Calculated properties

Compound	Space group	Method	Result
Cd8S5Se3	No. 156	vdW-DF-cx	hole effective mass mh* harmonically averaged over directions 0.295 m0
In2AlSbAs2	P3m1	DFT-PBEsol	volume per atom 28.4 Å³ per atom